DFT results

At the r²SCAN level, nickel replacing molybdenum at a (112)[1-10] symmetrical tilt boundary in C11b MoSi2 (2.44 solutes per nm² of boundary) shows a shortest Ni-Si contact of 2.35 Å, a shortest Ni-Mo contact of 2.97 Å, a Bader partial charge on the Ni solute of -0.32 e and a change in grain boundary normal expansion with respect to the clean boundary of -0.02 Å.
At the rev-vdW-DF2 level, an adlayer of atomic Mo on Mo/N-terminated β-Mo2N(001) (1.08 nm² cell) (remark: not checked against measurements) shows an adlayer formation energy per adsorbate at 0.9/nm², with bulk Mo as the reference state of 2.04 eV.